compound & system & method & remark & O K-edge XAS peak cross-section (1st of 4 peaks) [Mb] & O K-edge absorption cross section at the 2nd of 4 peaks [Mb] & σ$_{peak}$ (O K-edge XAS, peak 3 of 4) [Mb] & oxygen K-edge X-ray absorption cross section at peak 4 of 4 [Mb] \\
\hline
amorphous InGaZnO$_4$ (a-InGaZnO$_4$) & O atom (neighbours Ga at 1.84 Å (which has 4 O), Zn at 1.95 Å (4 O), In at 2.07 Å (5 O)), melt-quench model no. 2, without defects, 1 eV smearing, energy calibration from the experimental ZnO peak position & r2SCAN with a full core hole & not checked against measurements; a learned potential made the glass & 0.82 & 1.02 & 0.41 & 0.47 \\